First-principles data

crystal & space group & functional & result \\
\hline
hexagonal NbMoSi & P$\bar{6}$2m & r²SCAN & modulus of elasticity in shear 122 GPa; Young modulus 310 GPa; Poisson's ratio 0.28; density ρ 7.81 g cm⁻³; incompressibility K 229 GPa; A^U 0.12 \\
hexagonal Ni$_2$TiGa & P6$_3$/mmc & r²SCAN & hyperbolic bandwidth 0.29 eV; absorptive part ε$_2$ of the interband dielectric function averaged from 800 to 2500 nm 31 \\
cubic Au$_4$Si & Im$\bar{3}$m & r²SCAN & volume-normalized absorption cross section of a small nanosphere in water (400–700 nm) 19 μm²/μm³; volume-normalized absorption cross section of a small nanosphere in water (700–1350 nm) 3.4 μm²/μm³ \\
K2CeDySe4 & P2/m & r²SCAN+rVV10 & closest Dy–Se contact distance 2.88 Å; closest Ce–Se contact distance 2.97 Å; closest K–Se contact distance 3.25 Å \\